First-principles data

Ti2CuB2 [Cmmm]
functional: r²SCAN
electronic DOS at the Fermi energy: 0.36 per eV per atom

Zr2Ti3Co4 [P21/c]
functional: r²SCAN
electronic DOS at the Fermi energy: 0.80 per eV per atom

NiPd2Sb2 [Ibam]
functional: r²SCAN
electronic DOS at the Fermi energy: 0.41 per eV per atom

NiPdCuSb [F-43m]
functional: r²SCAN
electronic DOS at the Fermi energy: 0.45 per eV per atom

Y12Ni6Si [Im-3]
functional: r²SCAN
electronic DOS at the Fermi energy: 0.90 per eV per atom

ZrCoRuSn [F-43m]
functional: r²SCAN
electronic DOS at the Fermi energy: 0.34 per eV per atom

Pd5CuAl6 [Cmmm]
functional: r²SCAN
electronic DOS at the Fermi energy: 0.26 per eV per atom

Fr2LiYbI6 [Fm-3m]
functional: r2SCAN+rVV10
electronic DOS at the Fermi energy: 0.66 per eV per atom

Zr3Mn6P5 [Pmmn]
functional: r²SCAN
electronic DOS at the Fermi energy: 0.50 per eV per atom

Mg5Pd6As [Cmmm]
functional: r²SCAN
electronic DOS at the Fermi energy: 0.36 per eV per atom

CaAg2Al5 [Immm]
functional: r²SCAN
electronic DOS at the Fermi energy: 0.26 per eV per atom

Fr2TlBr4 [I4/mmm]
functional: r2SCAN+rVV10
electronic DOS at the Fermi energy: 0.13 per eV per atom

TiWFe4 [F-43m]
functional: r²SCAN
electronic DOS at the Fermi energy: 1.12 per eV per atom

TaAuAl [P4/nmm]
functional: r²SCAN
electronic DOS at the Fermi energy: 0.44 per eV per atom

Fe2B3 [P63/mmc]
functional: r²SCAN
electronic DOS at the Fermi energy: 0.26 per eV per atom

Zr2Se3 [Cc]
functional: r²SCAN
electronic DOS at the Fermi energy: 0.50 per eV per atom

TmCd3 [Cmcm]
functional: r²SCAN
electronic DOS at the Fermi energy: 0.40 per eV per atom

CaMn2PuO6 [Cm]
functional: r2SCAN+U
electronic DOS at the Fermi energy: 0.42 per eV per atom

Mg4Pt2InGa [P-6m2]
functional: r²SCAN
electronic DOS at the Fermi energy: 0.30 per eV per atom

SrCaCu2Zn2 [P-3m1]
functional: r²SCAN
electronic DOS at the Fermi energy: 0.51 per eV per atom

La5RhSn2 [Pbam]
functional: r²SCAN
electronic DOS at the Fermi energy: 0.87 per eV per atom

FePt8Ga2 [C2/m]
functional: r²SCAN
electronic DOS at the Fermi energy: 0.72 per eV per atom

TaNb5Te12 [C2/m]
functional: r2SCAN+rVV10
electronic DOS at the Fermi energy: 0.57 per eV per atom

Cr2Ni9Sb [P4/mmm]
functional: r²SCAN
electronic DOS at the Fermi energy: 0.84 per eV per atom

Hf2TiBi2 [Cmc21]
functional: r²SCAN
electronic DOS at the Fermi energy: 0.65 per eV per atom

Rh5Pt [P4/mmm]
functional: r²SCAN
electronic DOS at the Fermi energy: 1.36 per eV per atom

SrInSnBi [Pmmm]
functional: r2SCAN+rVV10
electronic DOS at the Fermi energy: 0.40 per eV per atom

Ta2Ni3B2 [Cmmm]
functional: r²SCAN
electronic DOS at the Fermi energy: 0.43 per eV per atom

CrNi2Rh [Pmm2]
functional: r²SCAN
electronic DOS at the Fermi energy: 0.98 per eV per atom

TaNb6Pd [I4/mmm]
functional: r²SCAN
electronic DOS at the Fermi energy: 0.75 per eV per atom

Cs3Rb3AlF8 [R-3m]
functional: r²SCAN
electronic DOS at the Fermi energy: 0.10 per eV per atom

SrCo3B2 [P6/mmm]
functional: r²SCAN
electronic DOS at the Fermi energy: 0.33 per eV per atom